{"formula": "C1 Cl18 Rb4 Zr6", "sg": "C2/m, monoclinic", "case": "(110) facet, terminated by Rb over Cl and Cl, from the bulk band edges", "xc": "HSE06", "ionization energy [eV]": 4.80}
{"formula": "Hf7 O16 Zr1", "sg": "P-1, triclinic", "case": "Fe_Hf, Wyckoff position 2i (0.33, 0.59, 0.47)", "xc": "r²SCAN with HSE06 band edges", "remark": "further charges may be stable", "zero phonon line (hole capture at charge -2) [eV]": 3.65, "relaxation energy (hole capture at charge -2) [eV]": 0.82, "mean phonon energy (hole capture at charge -2) [meV]": 71, "lower bound on the Huang Rhys factor (hole capture at charge -2)": 11.5, "classical barrier to nonradiative capture (hole capture at charge -2) [eV]": 2.45, "emission peak if radiative (hole capture at charge -2) [eV]": 2.83}